With DFT (PBEsol), we obtain for Mg substituting for In in Cu3In (space group P63/mmc) (1 in 6) a density of electronic states g(E) within roughly 0.4 eV on either side of the Fermi level of 0.316 states/eV per atom.
With WC, we obtain for a Co-on-Ni substitution (site 1 of 3) in Fe5 Mn1 Ni6 (space group P4/mmm) (16.7% Co-doped) a density of electronic states g(E) within roughly 0.4 eV on either side of the Fermi level of 0.966 states/eV per atom, a spin polarisation in the vicinity of the Fermi level of -50.60 %, a total spin magnetic moment of the cell of 22.08 Bohr magnetons and a largest single-site spin moment (m_max) of 3.370 Bohr magnetons.
With HSE06 hybrid DFT, we obtain for a neutral vacancy on the Zr sublattice (site 1 of 3) in S3 Zr2 (space group C2/m) (supercell size: 30 atoms) a density of electronic states g(E) within roughly 0.4 eV on either side of the Fermi level of 0.310 states/eV per atom.
With HSE06 hybrid DFT, we obtain for neutral antisite Cu on the Ge sublattice in Ca1 Cu2 Ga1 Ge1 (space group Imm2) (supercell size: 25 atoms) a density of electronic states g(E) within roughly 0.4 eV on either side of the Fermi level of 0.333 states/eV per atom.
With rMS-RPBEl, we obtain for a W-on-Al substitution (site 2 of 2) in D022 VAl3 (6.67% W-doped) a density of electronic states g(E) within roughly 0.4 eV on either side of the Fermi level of 0.467 states/eV per atom.
With HSE06 hybrid DFT, we obtain for a neutral Cu vacancy in Ca2Pt3Cu (space group R-3m) (24-atom cell) a density of electronic states g(E) within roughly 0.4 eV on either side of the Fermi level of 0.399 states/eV per atom.
Calculations on an Au-on-Cu substitution in Cu1 Mg6 Pd2 (space group P-3m1) (sublattice concentration 1/4) with r2SCAN+rVV10 yield a density of electronic states g(E) within roughly 0.4 eV on either side of the Fermi level of 0.311 states/eV per atom.
With AM05, we obtain for a Ni-on-Pt substitution (site 4 of 7) in Cu5 Pt7 (space group P4mm) (14.3% Ni-doped) a density of electronic states g(E) within roughly 0.4 eV on either side of the Fermi level of 1.007 states/eV per atom, a spin polarisation in the vicinity of the Fermi level of -8.83 %, a total spin magnetic moment of the cell of 0.796 Bohr magnetons and a largest single-site spin moment (m_max) of 0.482 Bohr magnetons.
With GAM, we obtain for neutral interstitial H in Au8 In1 (space group C2/m) (supercell size: 27 atoms) a density of electronic states g(E) within roughly 0.4 eV on either side of the Fermi level of 0.265 states/eV per atom.
Calculations on Pt substituting for Cu (site 3 of 4) in NiCu3 (space group R-3m) (16.7% Pt) with r2SCAN meta-GGA yield a density of electronic states g(E) within roughly 0.4 eV on either side of the Fermi level of 0.715 states/eV per atom.
With r2SCAN meta-GGA, we obtain for Zn substituting for Co in Co8PdS8 (space group I4/mmm) (1 in 16) a density of electronic states g(E) within roughly 0.4 eV on either side of the Fermi level of 0.577 states/eV per atom.
Calculations on a neutral vacancy on the Ti sublattice (site 3 of 3) in C2 Hf1 Si2 Ti3 (space group Pm) (supercell size: 32 atoms) with r2SCAN meta-GGA yield a density of electronic states g(E) within roughly 0.4 eV on either side of the Fermi level of 0.413 states/eV per atom.